First-principles data

Crystal & Symmetry & System & Theory & Result \\
\hline
La2TeH4 & R-3m & P substituting for Te, 25% P & r2SCAN & cell length a 4.087 angstrom; length of lattice vector c 23.82 angstrom; average distance from the dopant site to its 14 nearest neighbors 3.301 angstrom; change in average atomic volume -2.123 % \\
B₄Ga₄P₅Sb₂Te & P1 & intermediate pair & r2SCAN & cell length a 7.500 angstrom; lattice parameter b 8.357 angstrom; length of lattice vector c 9.774 angstrom; shortest Te–Te distance 4.057 angstrom \\
CoCuPdPt & P4mm & lithium at the copper position, 1 of 8 replaced & r2SCAN & cell length a 2.722 angstrom; length of lattice vector c 7.176 angstrom; average distance from the dopant site to its 12 nearest neighbors 2.673 angstrom; change in average atomic volume -0.018 % \\
Au₄Ca₃Zn₇ & P1̄ & - & r2SCAN & cell length a 4.424 angstrom; lattice parameter b 8.198 angstrom; length of lattice vector c 8.366 angstrom \\
AgCl₆Li₂Tl & R3 & aluminum at the thallium position, 1 of 4 replaced & HSE06 & cell length a 6.541 angstrom; length of lattice vector c 17.95 angstrom; average distance from the dopant site to its 6 nearest neighbors 2.343 angstrom; change in average atomic volume -2.026 % \\
Cd₂S₇Zn₅ & Cm & magnesium at the cadmium position (site 1 of 2), 1 of 4 replaced & r2SCAN & cell length a 12.93 angstrom; lattice parameter b 3.880 angstrom; length of lattice vector c 11.73 angstrom; average distance from the dopant site to its 4 nearest neighbors 2.439 angstrom; change in average atomic volume -0.750 % \\
Br₆InSnV & P312 & cadmium at the indium position, 1 of 6 replaced & r2SCAN & cell length a 7.151 angstrom; length of lattice vector c 6.625 angstrom; average distance from the dopant site to its 6 nearest neighbors 2.870 angstrom; change in average atomic volume -3.612 % \\
BaGa & I4/mmm & - & r2SCAN & cell length a 7.468 angstrom; length of lattice vector c 9.218 angstrom \\